First-principles data

Crystal	Symmetry	System	Functional	Remark	Result
Y3SnN2	#194	-	Eliashberg theory (on r2SCAN's linear response, with PBEsol's spin-orbit correction)	-	linear specific heat coefficient γel (r2SCAN, incl. any SOC correction) 3.51 mJ/(mol K²); r2SCAN superconducting critical temperature from the anisotropic Eliashberg equations with any spin–orbit coupling (SOC) correction applied 0.1 K; electron-phonon interaction constant λ 0.28; superconducting Tc within the isotropic approximation to Eliashberg theory 0.0 K; electron–phonon coupling constant times mean square phonon energy (r2SCAN, including any spin–orbit correction) 167 meV²; logarithmic moment ω_log of the Eliashberg spectral function at the r2SCAN level, after any spin-orbit correction 14.7 meV
TiNb5C5	#8	spin-orbit: if heavy	r2SCAN with the coupling to phonons	-	linear specific heat coefficient γel (r2SCAN, incl. any SOC correction) 11.41 mJ/(mol K²)
Na2Tl4Pb3	#12	-	Eliashberg theory (on r2SCAN's linear response, with PBEsol's spin-orbit correction)	relaxed again into space group C2/m	linear specific heat coefficient γel (r2SCAN, incl. any SOC correction) 18.08 mJ/(mol K²); r2SCAN superconducting critical temperature from the anisotropic Eliashberg equations with any spin–orbit coupling (SOC) correction applied 3.1 K; electron-phonon mass enhancement parameter λ at the r2SCAN level, after any spin-orbit coupling correction 1.04; r2SCAN superconducting transition temperature from isotropic Eliashberg theory including any spin-orbit correction 3.1 K; relative width of the superconducting gap distribution on the Fermi surface in r2SCAN, with any spin-orbit coupling correction 17 %; clean-limit λL (r2SCAN, SOC-corrected where applicable) 85 nm
Na5Sn2	#166	-	Eliashberg theory (on r2SCAN's linear response, with PBEsol's spin-orbit correction)	-	linear specific heat coefficient γel (r2SCAN, incl. any SOC correction) 5.27 mJ/(mol K²); r2SCAN superconducting critical temperature from the anisotropic Eliashberg equations with any spin–orbit coupling (SOC) correction applied 0.0 K; electron-phonon mass enhancement parameter λ at the r2SCAN level, after any spin-orbit coupling correction 0.24; r2SCAN superconducting transition temperature from isotropic Eliashberg theory including any spin-orbit correction 0.0 K; product λ⟨ω²⟩ of EPC constant and mean square phonon frequency 28.6 meV²; logarithmic moment ω_log of the Eliashberg spectral function at the r2SCAN level, after any spin-orbit correction 7.8 meV
Nb3Al2C	P4132	-	r2SCAN with the coupling to phonons	-	linear specific heat coefficient γel (r2SCAN, incl. any SOC correction) 5.37 mJ/(mol K²)
Sc3Ge7	Cmmm	-	r2SCAN with the coupling to phonons	-	linear specific heat coefficient γel (r2SCAN, incl. any SOC correction) 11.16 mJ/(mol K²)
Sc6GeSe5	#12	-	r2SCAN with the coupling to phonons	-	linear specific heat coefficient γel (r2SCAN, incl. any SOC correction) 20.10 mJ/(mol K²)
Ni3RuSi2	#26	-	r2SCAN with the coupling to phonons	-	linear specific heat coefficient γel (r2SCAN, incl. any SOC correction) 6.33 mJ/(mol K²)